Task: estimate the PBEsol result for Al5InP6 (space group Cm).
Answer: formation enthalpy -0.51 eV per atom

Q: What does PBE give for CdMg2Ca2O5 (space group #71) (remark: doubtful: it includes the strain energy of another functional's geometry)?
A: The formation enthalpy is -2.39 eV per atom.

Task: estimate the r2SCAN result for the wolframite indium orthotantalate(001) surface (5.2 Å thick layer).
Answer: CBM depth below vacuum 3.79 eV

Q: What does PBE give for the (10-10) surface of LiAuSn (space group P63/mmc) (4.1 Å film)?
A: The surface formation energy is 0.87 J/m2.